Computed values

HSE06 run on MgO in Fm-3m, Pd on Mg's site, with the pure elements as reservoirs (remark: a hybrid suits this metal reservoir poorly; not checked against measurements) finished: formation energy with Fermi level in mid gap = 5.75 eV, most stable charge with Fermi level in mid gap = 0.00 e, formation energy with Fermi level at valence band top (charge +2) = 1.82 eV, formation energy with Fermi level at valence band top (charge +1) = 3.52 eV, formation energy with Fermi level at valence band top (charge 0) = 5.75 eV, formation energy with Fermi level at valence band top (charge -1) = 10.01 eV
HSE06 on r2SCAN geometries run on amorphous In-Ga-Zn oxide (In:Ga:Zn = 5:1:6), In atom (neighbours O at 2.02, 2.06, 2.14, 2.17 and 2.19 Å; nearest metal Ga at 3.07 Å; 2.64 Å from the defect) at an O vacancy (charge +1; the missing O was bonded to 1 In, 1 Ga and 2 Zn; nearest metals Ga at 1.7 Å, Zn at 1.8 Å, Zn at 2.0 Å, In at 2.6 Å and Zn at 3.3 Å) (remark: a learned potential made the glass; this form is never the stable one in HSE06) finished: net s spin on the atom (in its PAW sphere) = -0.002 electrons, net p spin on the atom (in its PAW sphere) = -0.001 electrons, net d spin on the atom (in its PAW sphere) = 0.002 electrons
r2SCAN+rVV10 run on a shorted capacitor of tetragonal (P4mm) BaTiO3 (001) between Pt(001) electrodes, 16 cation planes thick, ending in TiO2 below and BaO above, fcc Pt strained to fit the film, abrupt single-domain model, polarized toward the top interface, planes counted from the interface that the polarization points away from (remark: not checked against measurements) finished: density of states at the Fermi level in cation plane 13 = 0.00060 per eV per cation, density of states at the Fermi level in cation plane 14 = 0.00013 per eV per cation, density of states at the Fermi level in cation plane 15 = 0.0098 per eV per cation, density of states at the Fermi level in cation plane 16 = 0.015 per eV per cation
r2SCAN-D4/SMD//B3LYP-D4 run on the aqueous cleavage of the Si-Si bond of Si(AsH2)(SiH3)(OH)-SiH3 (a cluster model of silicon with arsenic) by water, 3 further explicit waters, in pure water, direct path with no adduct (remark: this method missed its lab check; in ωB97M-V/SMD it lies below a neighboring minimum, so is no barrier from that side) finished: Gibbs energy of the second transition state relative to the separated reactants (3 H transfers, 25 °C) = 77.9 kJ/mol
ωB97M-V//ωB97X-D3(BJ) run on H atom elimination from RuH(PF₃)₃ upon gas-phase electron capture to leave the Ru(PF₃)₃⁻ anion (remark: not checked against measurements) finished: thermochemical threshold energy at 0 K = 0.31 eV
r2SCAN+rVV10 run on otherwise H-covered 4H-SiC(0001), loss peak (mostly the Si-H stretch of SiH bonded to three C) in the infrared difference spectrum (after less before, reacting groups only, field normal to the surface, 20 cm-1 line width) of the step Cl* + H* → HCl(g) (at two neighbouring top atoms (Si-Cl and Si-H)), 1.0 nm² cell (remark: the product may have lower forms) finished: harmonic wavenumber = 2193 cm-1
rev-vdW-DF2 run on elementary step cyclo[C(CH(CH₃)₂)CHCC(CH₃)(O)CHCH]* + O* -> cyclo[C(CH(CH₂)(CH₃))CHCC(CH₃)(O)CHCH]* + OH* on the Ru(10-15) surface (remark: not checked against measurements) finished: reaction energy (each species adsorbed separately) = 0.01 eV
scalar-relativistic MP2 run on free pair of neutral chlorine and osmium atoms, spin-polarized (unrestricted), lowest state found (remark: unlike r2SCAN's) finished: net number of unpaired spins (1.5 Å apart) = 1
ωB97M-V//ωB97X-D3(BJ) run on gas-phase ion-pair formation e⁻ + MeCp → C6H6⁺ (SMILES CC1=CC=C[C]1) + H⁻ + e⁻, parent molecule: methylcyclopentadienyl radical (remark: not checked against measurements; a ground state's spin is unsure) finished: thermochemical threshold energy at 0 K = 12.25 eV
r2SCAN+rVV10//rev-vdW-DF2 run on the reaction AlF* → Al* + F* on W(110) (remark: this method puts whole depositions too far uphill) finished: reaction energy (each species adsorbed separately) = 0.79 eV
HSE06 on r2SCAN geometries run on amorphous Ga2O3, Ga atom (bonded to 5 O; 3.97 Å from the defect) at an O vacancy (charge 0; the missing O was bonded to 3 Ga; nearest metals Ga at 1.7 Å, Ga at 1.9 Å, Ga at 3.1 Å, Ga at 3.2 Å and Ga at 3.7 Å) (remark: such values missed their lab check; a learned potential made the glass; includes a lasting rearrangement of the glass) finished: quadrupole coupling C_Q of ⁷¹Ga = -21.0 MHz
r2SCAN with a full core hole run on a-InGaZnO (In:Ga:Zn = 2:1:2), O atom (neighbours Ga at 1.83 Å (which has 4 O), Ga at 1.86 Å (3 O), Zn at 1.93 Å (4 O); 2.71 Å from the defect) at an O vacancy (charge 0; the missing O was bonded to 3 In and 1 Ga; nearest metals Ga at 1.8 Å, In at 2.0 Å, In at 2.4 Å, In at 2.5 Å and Ga at 3.5 Å) (remark: such values missed their lab check; a learned potential made the glass) finished: shift of the onset of the O K-edge absorption (relative to the same atom without the defect) = -0.28 eV, shift of the centroid of the O K-edge absorption (relative to the same atom without the defect) = -0.08 eV
r²SCAN run on monoclinic ZrO2 in P21/c, Al on Zr's site next to interstitial H, charge 0, C1 symmetry, local vibrational mode: the highest of 2, mainly a stretch of O-H finished: anharmonic fundamental wavenumber (along this mode alone) = 3485 cm-1, anharmonic first-overtone wavenumber = 6804 cm-1, anharmonic fundamental wavenumber (with D in place of H) = 2566 cm-1, anharmonic H/D wavenumber ratio = 1.358, anharmonic change of the wavenumber (from the harmonic one) = -4.4 %
rev-vdW-DF2 run on one Mg atom on free-standing monolayer 1H-TaS2 with one S vacancy in the upper face (remark: the same calculation in r2SCAN+rVV10 missed its lab check) finished: binding energy (at its deepest site, against the free atom, positive if bound) = 1.94 eV, energy relative to the free atom (at the transition state for passing through) = 0.81 eV, energy relative to bulk Mg (at its deepest site) = -0.58 eV, energy relative to bulk Mg (at the transition state for passing through) = 2.18 eV, energy relative to an adatom on the pristine sheet (at its deepest site) = 0.56 eV, energy relative to an adatom on the pristine sheet (at the transition state for passing through) = 3.31 eV
transition-state theory on optB88-vdW//r2SCAN+rVV10 run on amorphous MoO3 with 4.1 OH per nm² (a model of molybdenum's native oxide), reaction SiMe2(NMe2)2 → SiMe2(NMe2)* + NMe2* (SiMe2(NMe2)2 = bis(dimethylamino)dimethylsilane), 1.46 nm² cell, gas at 10 Pa (remark: r2SCAN+rVV10 missed its lab check on sticking probabilities; a structure isn't fully relaxed; an electron probably moves on adsorption; one patch of a glass that a learned potential made; the adsorbed molecule is an ion; the product can fall back, so it assumes a further step that takes 1 s; with estimated vibrations) finished: log10 of the net rate per site in s⁻¹, ignoring competing reactions (150 °C) = -2.8, log10 of the net rate per site in s⁻¹, ignoring competing reactions (250 °C) = -1.8, log10 of the net rate per site in s⁻¹, ignoring competing reactions (350 °C) = -2.3, log10 of the net rate per site in s⁻¹, ignoring competing reactions (450 °C) = -3.9
dielectric-dependent range-separated hybrid r2SCAN run on intralayer O interstitial in free-standing monolayer 2H-MoSe₂ finished: most stable charge with Fermi level in mid gap = 0.00 e, highest stable charge = 1 e, lowest stable charge = -1 e
r²SCAN run on monoclinic hafnia, lanthanum-hydrogen pair (La_{Hf}–Hᵢ), total magnetic moment 1 μB for q = +1 and 0 μB for q = 0, metastable configuration at q = 0 (remark: one charge would lose its carrier to a band; the host also self-traps holes; from an extrapolated curve; such barriers missed their lab check, and real ones can be far lower) finished: classical capture barrier from the configuration-coordinate curves (hole capture at charge 0) = 0.26 eV, Marcus capture barrier (hole capture at charge 0) = 0.28 eV
r2SCAN+rVV10//rev-vdW-DF2 run on reaction TiF4* + Si* → TiF3* + SiF* on Si-terminated C49-TiSi2(021) (axes a < c < b) (remark: this method puts whole depositions too far uphill; the surface itself rearranges) finished: reaction energy (each species adsorbed separately) = -1.41 eV
HSE06 run on oxygen vacancy near the interface of silicon (111) with SiO₂, interface 2, depth 1.0 Å into a-SiO₂, 2 silicon neighbors (remark: one site in one model; this method missed its lab check) finished: isotropic Si-29 hyperfine coupling of the atom with the most spin (charge state +1) = -267.2 MHz
PBE0-D4//rev-vdW-DF2 run on solid In(C7H14NOS)3 (C7H14NOS has SMILES CC(C)N(C(=O)[S-])C(C)C), molecular crystal, space group P-1, 2 formula units per primitive cell (remark: the same calculation in rev-vdW-DF2 missed its lab check on differences between like compounds) finished: static sublimation energy (no vibrations) = 165.2 kJ/mol, sublimation enthalpy at 298 K = 161.8 kJ/mol, D4 dispersion part of the static sublimation energy = 182.2 kJ/mol
r2SCAN+rVV10 run on short-circuited TiN(111)/Ga₀.₆₇Sc₀.₃₃N(0001)/TiN(111) capacitor with a wurtzite film and Ti-terminated electrodes, 8 cation planes thick, ordered alloy with zigzag chains of the rarer cation, rock-salt TiN strained to fit the film, single domain, planes counted from the interface that the polarization points away from (remark: not checked against measurements; an interface reacted) finished: out-of-plane polar cation-anion offset in cation plane 7 = 0.56 Å, out-of-plane polar cation-anion offset in cation plane 8 = -1.36 Å
r²SCAN run on gallium phosphide (GaP), substitutional tantalum on the gallium site finished: distance from the Ta atom to its nearest neighbour, P (charge +2) = 2.40 Å, displacement of the Ta atom from the lattice site (charge +2) = 0.08 Å, distance from the Ta atom to its nearest neighbour, P (charge +1) = 2.42 Å, displacement of the Ta atom from the lattice site (charge +1) = 0.07 Å, distance from the Ta atom to its nearest neighbour, P (charge 0) = 2.42 Å, displacement of the Ta atom from the lattice site (charge 0) = 0.03 Å
optB86b-vdW run on AbA BcB AbA BcB AbA polytype of 5-layer WSe₂, atomic planes listed from the bottom, A/B/C for anions and a/b/c for cations (remark: not checked against measurements) finished: valence band maximum relative to the vacuum above = -5.021 eV, conduction band minimum relative to the vacuum above = -3.933 eV
PBE0-D3(BJ) run on the gas-phase reaction P(OiPr)3 → P(OH)(OiPr)2 + propene (remark: not checked against measurements) finished: reaction enthalpy at 298 K = 74.5 kJ/mol, reaction entropy at 298 K and 1 bar = 191 J/(mol K)
rev-vdW-DF2 run on Si(100)-(2×1):H with one H per dimer Si, ordered monolayer of the alkyne C10H18 (Si-H* + R-C≡CH → Si-CH=CHR*, R = octyl), areal density 3.38 nm⁻², 2-molecule supercell (remark: this kind of calculation missed its lab check; such changes were mostly too negative) finished: change in work function on coating (the step in the vacuum level, with no band bending) = -0.91 eV
rev-vdW-DF2//r2SCAN+rVV10 run on W(CO)₆ adsorption on isolated single-layer h-BN without a substrate, adsorbed as the whole molecule, 0.74 per square nanometre (remark: not checked against measurements) finished: adsorption energy (negative if bound) = -0.33 eV
PBEsol on r2SCAN+rVV10 geometries run on the 180° domain wall on (10-10) in wurtzite Al0.583Sc0.417N, the zigzag inversion boundary IDB*, one random arrangement of 216 sites (remark: not checked against measurements) finished: wall energy = 150 mJ/m², mean barrier for the wall to move one step, held flat = 211 mJ/m²
ωB97M-V//ωB97X-D3(BJ) run on gaseous MgEtCl, name: chloro(ethyl)magnesium finished: C 2p share of the orbital emptied by vertical ionization = 68 %, H 1s share of the orbital emptied by vertical ionization = 11 %, Mg 3s share of the orbital emptied by vertical ionization = 9 %, Cl 3p share of the orbital emptied by vertical ionization = 6 %, root-mean-square radius of the orbital emptied by vertical ionization = 1.7 Å
r²SCAN run on low-density amorphous InGaZnO₄ (5.24 g/cm³), O atom (bonded to 1 In and 2 Ga; 3.35 Å from the defect) at interstitial H (charge -1; as a hydroxyl; nearest metals Ga at 2.5 Å, Ga at 2.7 Å, In at 2.7 Å, Ga at 3.3 Å and Zn at 3.3 Å) (remark: not checked against measurements; a learned potential made the glass; metals trap two of the electrons, and in HSE06 such forms are almost never as stable as charge +1; includes a lasting rearrangement of the glass; without the cell's charged background, about 0.2 eV higher per unit of positive charge; with the core hole its sign may differ) finished: initial-state O 1s binding-energy shift (relative to its element's mean in the defect-free film) = -0.03 eV, initial-state O 1s binding-energy shift (relative to the same atom without the defect) = -0.56 eV
CCSD(T)//ωB97X-D3(BJ) run on gas-phase dissociative electron attachment e⁻ + SiMe2(NHSiMe3) → SiMe2⁻ + NHSiMe3 (remark: not checked against measurements) finished: thermochemical threshold energy at 0 K = 3.28 eV
HSE06-D3(BJ)//r2SCAN+rVV10 run on amorphous Si3N4 with 4.3 NH2 and 4.3 NH per nm², MoCl5 adsorbed on a full inhibitor layer of butylamine (bound by BuNH2 → C4H11N*; 1.7 per nm²), 1.16 nm² cell (remark: not checked against measurements; its electronic state is in doubt; one patch of a glass that a learned potential made; the slab has a lower form) finished: molecular adsorption energy (negative if bound) = -2.68 eV
r2SCAN+rVV10 run on wurtzite AlN with B on 8.33% of the cation sites, with the dopants filling adjacent basal planes in turn, stress-free, Al44B4N48 cell, lowest unconstrained path found for polarization reversal in 48 formula units finished: volume per cation site (at the transition state) = 20.60 Å³, c/a ratio (at the transition state) = 1.617, theoretical band gap (at the transition state) = 4.11 eV